Calculated properties

Calculations on KNa2GaH6 (Fm-3m) with DFT-LDA (remark: doubtful: it includes the strain energy of another functional's geometry) yield a ΔH_mix relative to K₃GaH₆ (Fm3̄m) and Na₃GaH₆ (Fm3̄m) of 123.3 meV atom⁻¹.

Calculations on cubic Ga1 H6 K2 Na1 (Fm3̄m) with PET-OMAD-S (machine-learned potential) (remark: doubtful: the cell and its end members may not have kept one structure) yield a ΔH_mix relative to K₃GaH₆ (Fm3̄m) and Na₃GaH₆ (Fm3̄m) of -71.08 meV atom⁻¹.